| compound | case | method | remark | out-of-plane IR intensity per cell [km/mol] |
|---|---|---|---|---|
| α-cristobalite SiO2(101) with 4.9 single silanols per nm² | band of the bend of CH bonded to two C and Hf (mixed with the C-C stretch of CH bonded to two C and Hf; the highest in wavenumber of 7 such; 2 modes per cell) at the reacting site after the step O-H* + Hf(MeCp)2Me(OMe) → O-Hf(MeCp)Me(OMe)* + MeCpH, 1.6 nm² cell | r2SCAN+rVV10 | not checked against measurements; the product may have lower forms | 1.0 |